Calculated properties

DFT (LDA) gives TiNbCu (space group P4/nmm) an average DOS within approximately ±0.4 eV of the Fermi level of 0.882 states/eV per atom.

N12 predicts that orthorhombic Sc₂SbBi (space group Pbcm, orthorhombic) (remark: doubtful: it includes the strain energy of another functional's geometry) has a formation enthalpy of -0.70 eV/atom.

DFT-PBEsol gives a (001) slab of monoclinic LuBiO₄ (space group P2/c, monoclinic) (10.8 Å film) a surface formation energy of 1.18 J m⁻².

r²SCAN+SOC predicts that a (110) slab of tetragonal Sc₃AgIn₂ (space group P4/mmm, tetragonal) (7.1 Å film) (remark: doubtful) has an average DOS within approximately ±0.2 eV of the Fermi level of 0.829 states/eV per atom.

rMS-RPBEl predicts that a (100) slab of orthorhombic BaH₂TeO₂F₄ (space group Pmn2₁, orthorhombic) (8.2 Å film) has a valence band maximum below the vacuum level of 6.82 eV.

DFT-r2SCAN gives Ag at the Pd position (Ag(Pd)) (site 1 of 4) in tetragonal Pd₉CuSn₂ (space group P4/mmm, tetragonal) (1 in 18) a lattice constant a of 4.001 Å, a lattice parameter c of 11.62 Å, an average nearest-neighbor distance at the 12-coordinate dopant site of 2.767 Å and a ΔV/V (per-atom volumes) of 0.619 %.

DFT-r2SCAN gives a (101) slab of tetragonal RuCu₂Al₃ (space group P4/mmm, tetragonal) (14.2 Å film) a mean nearest-neighbour distance of 2.513 Å, a film thickness t from the outermost nuclear positions of 13.01 Å and a minimum nearest-neighbour distance of 2.446 Å.

DFT-HSE06 gives Si at the Ga position (Si(Ga)) in tetragonal Mg₈Ga (space group I4/mmm, tetragonal) (1 in 8) a substitution energy of 0.50 eV.

DFT-PBEsol gives a (010) slab of monoclinic ordered Ga₀.₈Al₀.₂P₀.₈Sb₀.₂ (space group Cm, monoclinic) (3.9 Å film) a surface formation energy of 0.63 J m⁻².

PET-OMAD-S (machine-learned potential) predicts that the (101) surface of Mo4BSi (space group P4/mcc) (5.5 Å film) has a surface formation energy of 2.87 J m⁻².

Experiment gives HgSe (F-43m) a bulk modulus of 53.8 GPa. Stillinger-Weber (force field) predicts that wurtzite mercury selenide has a bulk modulus of 52 GPa.

r²SCAN+SOC predicts that Ge at the Al position (Ge(Al)) (3-fold site) in rhombohedral Ga₂Al₂N₃P (space group R3m, rhombohedral) (1 in 8) (remark: doubtful: it includes the strain energy of another functional's geometry) has a substitution energy of 3.86 eV.

DFT-PBEsol gives Cu at the Cr position (Cu(Cr)) in tetragonal Cr₂Mn₃Al (space group P4/mmm, tetragonal) (1 in 8) an average DOS within approximately ±0.4 eV of the Fermi level of 0.904 states/eV per atom, a degree of spin polarisation around EF of -15.50 %, a total spin moment ms of the cell of 3.816 μB and a largest local magnetic moment (spin contribution) of 0.797 μB.

DFT-HSE06 gives TiZnIn2 (space group P4/mmm) an average DOS within approximately ±0.4 eV of the Fermi level of 0.277 states/eV per atom, a Hill-averaged shear modulus GH of 52.98 GPa, a Hill Young's modulus EH of 133.5 GPa, a C11 of 168.2 GPa, a C12 of 53.49 GPa and a C13 of 55.72 GPa.

BEEF-vdW predicts that a (110) slab of tetragonal K₅HBr₄ (space group I4/mmm, tetragonal) (13.0 Å film) has a calculated band gap of 2.90 eV.

DFT-r2SCAN gives monoclinic Cu₂AgZn₄ (space group C2/m, monoclinic) a cell volume per atom of 13.9 Å³ per atom.

DFT-HSE06 gives neutral antisite Co on the W sublattice (Co(W)) in tetragonal WCo₂Ga (space group P4/mmm, tetragonal) (32-atom cell, from the pure elements) (remark: doubtful: it includes the strain energy of another functional's geometry) a formation energy of 1.80 eV.

r²SCAN+rVV10 gives a (100) slab of orthorhombic HfSbTe (space group Immm, orthorhombic) (7.7 Å film) an electron work function of 4.36 eV.

DFT-PBEsol predicts that a (010) slab of orthorhombic HfCo₆Zn₅ (space group Cmmm, orthorhombic) (6.1 Å film) has an electron work function of 4.78 eV.

DFT (LDA) predicts that Ta at the As position (Ta(As)) in cubic Ag₃AsO₄ (silver arsenate) (space group P-43n, cubic) (25% Ta) has an average DOS within approximately ±0.4 eV of the Fermi level of 0.312 states/eV per atom.

DFT-PBEsol gives a neutral Co monovacancy (V(Co)) (next to 4 Al and 4 Ga) in tetragonal Co₃Ga₂Al (space group P4/mmm, tetragonal) (24-atom cell) an average DOS within approximately ±0.4 eV of the Fermi level of 0.542 states/eV per atom, a degree of spin polarisation around EF of 2.10 %, a total spin moment ms of the cell of 0.854 μB and a largest local magnetic moment (spin contribution) of 0.194 μB.

Experimentally, undoped TiS3 (P21/m) has a band gap of 1.3 eV. HSE06+D3(BJ) gives Al at the S position (Al(S)) (site 2 of 3) in monoclinic TiS₃ (titanium trisulfide) (space group P2₁/m, monoclinic) (1 in 24) (remark: doubtful: a hybrid seldom loses a moment, so this one has probably kept a false state from its start) a calculated max. energy gap near EF of 0.393 eV, a calculated HOMO-LUMO gap of 0.000 eV, a total spin moment ms of the cell of 0.000 μB and a largest local magnetic moment (spin contribution) of 0.000 μB.

DFT-HSE06 predicts that tetragonal Sc₂Rh₄Cu₂B (space group I4/mmm, tetragonal) has an average DOS within approximately ±0.4 eV of the Fermi level of 0.196 states/eV per atom.

r²SCAN+rVV10 predicts that a 2D sheet of monoclinic Zr₂Pt₃Se₁₀ (space group C2/m, monoclinic) (1 layer) has a formation enthalpy of -0.79 eV/atom.